DFT results

## ZnO (zinc monoxide), Cl interstitial
G₀W₀@r2SCAN + r2SCAN relaxation energies results
remark: a lower state may be missing; a charge may not be stable; the host's gap may be too narrow; not converged with the cell's size; not checked against measurements
(−/0) thermodynamic transition level above the valence band edge: 1.94 eV

## Ge (germanium), Ni interstitial
HSE06 results
remark: an unsure finite-size correction; a lower state may be missing; spin-orbit coupling matters here, and is left out; less sure for a partly filled d or f shell; a charge may not be stable; this method missed its lab check
(0/+) thermodynamic transition level above the valence band edge: 0.07 eV
(0/+) thermodynamic transition level below the conduction band edge: 0.69 eV

## α-Si3N4 in P31c, interstitial Al
DD-RSH-CAM results
remark: a lower state may be missing; the guest may have taken a host atom's site; a charge may not be stable; this method missed its lab check
(2−/−) thermodynamic transition level above the valence band edge: 5.46 eV
(2−/−) thermodynamic transition level below the conduction band edge: 1.79 eV

## B-ditantalum pentoxide, W interstitial
DD-RSH-CAM results
remark: a lower state may be missing; spin-orbit coupling matters here, and is left out; less sure for a partly filled d or f shell; this method missed its lab check
(0/+) thermodynamic transition level above the valence band edge: 4.50 eV
(0/+) thermodynamic transition level below the conduction band edge: 1.15 eV

## HfO2 (hafnium(IV) oxide) in Pca2_1, Ti at the Hf position
r2SCAN with HSE06 band edges results
remark: less sure for a partly filled d or f shell; the carriers may be the host's own; a charge may not be stable; the host's gap may be too narrow; this method missed its lab check
(0/2+) thermodynamic transition level above the valence band edge: 0.75 eV
(0/2+) thermodynamic transition level below the conduction band edge: 5.34 eV

## 4H-carborundum, Rh at the Si position, on the hexagonal site of Si, net spin 0 μB at charge +1 and 1 μB at charge 0
DD-r2SCAN results
(0/+) thermodynamic transition level above the valence band edge: 1.70 eV
(0/+) thermodynamic transition level below the conduction band edge: 1.81 eV

## coplanar P_Se–V_Se defect pair in 2D 2H-WSe2 (free-standing monolayer)
HSE06 results
remark: depends on the cell's size; such values missed their lab check
(0/+) thermodynamic transition level above the valence band edge: -0.27 eV
(0/+) thermodynamic transition level below the conduction band edge: 2.34 eV
CTL (+1/0) w.r.t. vacuum: -5.74 eV

## hexagonal lanthanum sesquioxide in P-3m1, Ni at the La position
HSE06 results
remark: less sure for a partly filled d or f shell; r2SCAN misplaces the host's 4f levels; the carriers may be the host's own; a charge may not be stable; the host's gap may be too narrow; this method missed its lab check
(2+/3+) thermodynamic transition level above the valence band edge: 0.82 eV
(2+/3+) thermodynamic transition level below the conduction band edge: 4.45 eV

## Si (elemental silicon), Mn interstitial, in its lowest form at each charge
r2SCAN results
(0/+) thermodynamic transition level above the valence band edge: 0.47 eV
pressure coefficient of ε(+1/0) − EV: -23 meV/GPa
pressure coefficient of EC − ε(+1/0): 5 meV/GPa
lab value: Si (Fd-3m): defect level above the valence band 0.75 eV (for Mn, donor (0/+), interstitial)

## corundum (aluminum(III) oxide), F at the O position neighboring an Al vacancy, in its lowest form at each charge
HSEsol results
remark: not checked against measurements
(−/0) thermodynamic transition level above the valence band edge: 1.51 eV
pressure coefficient of ε(0/-1) − EV: -1 meV/GPa
pressure coefficient of EC − ε(0/-1): 50 meV/GPa

## rhombohedral aluminium trifluoride, Ni at the Al position
DD-RSH-CAM results
remark: less sure for a partly filled d or f shell; the host's gap may be too wide; this method missed its lab check
(0/+) thermodynamic transition level above the valence band edge: 1.30 eV
(0/+) thermodynamic transition level below the conduction band edge: 14.22 eV
(−/0) thermodynamic transition level above the valence band edge: 7.04 eV
(−/0) thermodynamic transition level below the conduction band edge: 8.48 eV

## nitrogen-on-oxygen substitutional defect in amorphous indium-gallium-zinc oxide (In:Ga:Zn molar ratio of 3:1:1), at an O site originally bonded to Ga at 1.86 Å, Zn at 2.06 Å, In at 2.34 Å, In at 2.48 Å
HSE06 results
remark: a learned potential made the glass; not checked against measurements, and a related check on crystals missed; one site in one model
(−/+) thermodynamic transition level above the valence band edge: 1.99 eV